First-principles data

VS2F5 (P1, No. 1) / r²SCAN+U+rVV10 (remark: has imaginary modes) / frequency of the most unstable phonon mode -156 cm-1
CrNbVO6 (P42nm) / r²SCAN+U (remark: has imaginary modes) / frequency of the most unstable phonon mode -88 cm-1 / maximum phonon wavenumber 819 cm-1
Bi2Ag2SeS3 (Imm2, No. 44) / r2SCAN meta-GGA (remark: has imaginary modes) / frequency of the most unstable phonon mode -110 cm-1 / maximum phonon wavenumber 282 cm-1 / highest LO phonon frequency at Γ 229 cm-1
AgCuF5 (Cmcm) / r²SCAN+rVV10 (remark: has imaginary modes) / frequency of the most unstable phonon mode -44 cm-1